DFT results

- PtPd3Zr2Si4 in C222: GAM (remark: doubtful: it includes the strain energy of another functional's geometry) enthalpy of mixing ΔH_mix from the I4/mmm end members ZrPt2Si2 and ZrPd2Si2 -8.089 meV per atom
- SnIrFe6 in C2/m: GGA-PBEsol total magnetic moment per atom 1.83 Bohr magnetons per atom
- La3YPt8 in Cm, Ba substituting for La (next to 4 La and 12 Pt), 1 in 9: r2SCAN+SOC (remark: doubtful: it includes the strain energy of another functional's geometry) ΔE_sub 1.01 eV
- Ru2ScGe2 in I4/mmm: GGA-PBEsol density of electronic states g(E) within roughly 0.4 eV on either side of the Fermi level 0.588 states/eV per atom, G_Hill 44.14 GPa, VRH Young's modulus 121.0 GPa, elastic tensor component C11 205.7 GPa, elastic tensor component C12 120.5 GPa, elastic tensor component C13 133.3 GPa
- Rb2NaLiCu2As2 in Pm: AM05 (remark: doubtful: it includes the strain energy of another functional's geometry) ΔHf -0.29 eV atom⁻¹
- Al4IrYSi2 in P4/mmm, germanium-on-aluminum substitution, 1/16 substitution: r2SCAN+rVV10 density of electronic states g(E) within roughly 0.4 eV on either side of the Fermi level 0.272 states/eV per atom
- Li4ZnN2 in R-3m, (11-20) surface, 9.0 Å film: r²SCAN electron affinity 2.48 eV
- Fe4Mn in I4/mmm, (0 0 1) surface plane, thickness t = 21.0 Å: GGA-PBEsol mean NN distance 2.405 Å, z_max − z_min of the slab's atomic positions 19.61 Å, minimum nearest-neighbour distance 2.397 Å
- CrLi2NaO4 in I-42m, (1 0 0) surface plane, thickness t = 5.0 Å: WC (remark: doubtful: the gap is so narrow that the bands may be crossed or inverted) calculated band gap Eg 0.10 eV
- BiInPt2Ti2 in I-42d, (1 1 0) surface plane, thickness t = 4.4 Å: HSE electron affinity 3.94 eV
- Pt6CaB2 in P6/mmm, (10-11) surface plane, thickness t = 10.8 Å: r²SCAN mean NN distance 2.221 Å, z_max − z_min of the slab's atomic positions 9.024 Å, minimum nearest-neighbour distance 2.085 Å
- Mo4V6Ti3Hf in Cm: HSE calculated band gap Eg 0.00 eV
- AlCu2Ag in P4mm: HSE (remark: doubtful: it includes the strain energy of another functional's geometry) ΔHf -0.08 eV atom⁻¹
- Bi4S3Te3 in Cm, neutral S-on-Te antisite (site 2 of 3), 30-atom cell, from the pure elements: rev-vdW-DF2 formation energy -0.29 eV
- TlCO2H in Pnna, (0 0 1) surface plane, thickness t = 8.7 Å: GGA-PBEsol calculated band gap Eg 2.90 eV
- NiZrSi in Imm2, neutral zirconium interstitial, calculated in a cell of 24 atoms: HSE density of electronic states g(E) within roughly 0.4 eV on either side of the Fermi level 0.379 states/eV per atom
- tetragonal AgCsCl2, (0 0 1) surface plane, thickness t = 9.7 Å: GGA-PBEsol valence band maximum below the vacuum level 5.22 eV
- NiSrGe3 in I4mm, neutral strontium vacancy, calculated in a cell of 25 atoms: rev-vdW-DF2 density of electronic states g(E) within roughly 0.4 eV on either side of the Fermi level 0.377 states/eV per atom
- TiPdCuIn in F-43m: HSE density of electronic states g(E) within roughly 0.4 eV on either side of the Fermi level 0.374 states/eV per atom
- W3Nb5 in P4/mmm: PET-OMat-S (machine-learned potential) ΔHf -0.01 eV atom⁻¹
- Al2Au3NiZr2 in P3m1: MACE-MPA-0 (machine-learned potential) elastic tensor component C44 63.05 GPa, Hill-averaged Poisson ratio 0.316
- Ga2Al3O8 in C2/m: HSE density of electronic states g(E) within roughly 0.4 eV on either side of the Fermi level 0.284 states/eV per atom
- WNbHfC3 in P3m1, (11-20) surface plane, thickness t = 4.7 Å: GGA-PBEsol density of electronic states g(E) within roughly 0.2 eV on either side of the Fermi level 0.632 states/eV per atom
- AuCo4Zr in F-43m: HSE density of electronic states g(E) within roughly 0.4 eV on either side of the Fermi level 0.346 states/eV per atom, spin polarization around the Fermi energy -11.36 %, maximum site-projected spin moment 1.980 μ_B